strontium aluminate (space group C2, No. 5), +0.75% biaxial strain in the (010) plane / r2SCAN+D4 / ⟨ε<sub>∞</sub>⟩: 2.747 / polarization-averaged long-wavelength refractive index: 1.657; vs lab value: unstrained SrAl2O4 (P21): refractive index = 1.649 (at 589 nm, least principal value)
CdHgS2 (space group C2) / r2SCAN+D3(BJ)-ATM (remark: doubtful) / ⟨ε<sub>∞</sub>⟩: 7.733 / polarization-averaged long-wavelength refractive index: 2.781
ordered In<sub>0.2</sub>Al<sub>0.8</sub>Sb<sub>0.2</sub>As<sub>0.8</sub> (space group Imm2, No. 44), at 6 GPa / DFT (r2SCAN) (remark: doubtful) / ⟨ε<sub>∞</sub>⟩: 9.046 / polarization-averaged long-wavelength refractive index: 3.008
MgGeSe<sub>2</sub> (space group P-3m1, No. 164) / DFT (PBEsol) (remark: doubtful) / ⟨ε<sub>∞</sub>⟩: 13.87 / lattice thermal conductivity at 300 K, averaged over x, y and z: 1.870 W/(m K) / κ<sub>ph</sub>(300 K) perpendicular to the c axis: 1.824 W/(m K) / κ<sub>ph</sub> ∥ c at 300 K: 1.963 W/(m K) / orientation-averaged phonon thermal conductivity at 300 K for isotopically pure material: 1.886 W/(m K) / polarization-averaged long-wavelength refractive index: 3.724
Fr2NbSeCl5 (space group I4mm) / DFT (r2SCAN) / ⟨ε<sub>∞</sub>⟩: 3.215 / polarization-averaged long-wavelength refractive index: 1.793
zinc oxide (space group P3m1, No. 156) / DFT (PBEsol) (remark: doubtful) / ⟨ε<sub>∞</sub>⟩: 5.487 / polarization-averaged long-wavelength refractive index: 2.342; vs lab value: ZnO (2H, P63mc): electronic permittivity = 3.72; ZnO (zincite, P63mc): refractive index = 2
SiO2 (space group C2221), +1.2% shear strain between [100] and [010] / r2SCAN+D3(BJ)-ATM / ⟨ε<sub>∞</sub>⟩: 2.153 / polarization-averaged long-wavelength refractive index: 1.467; vs lab value: unstrained SiO2 (amorphous): electronic permittivity = 2.25; unstrained SiO2 (amorphous, fused silica glass): refractive index = 1.458 (at 589 nm)
ordered GeAl<sub>1.5</sub>Ga<sub>0.5</sub>O<sub>4</sub> (space group P1, No. 1) / DFT (PBEsol) / ⟨ε<sub>∞</sub>⟩: 3.479 / polarization-averaged long-wavelength refractive index: 1.865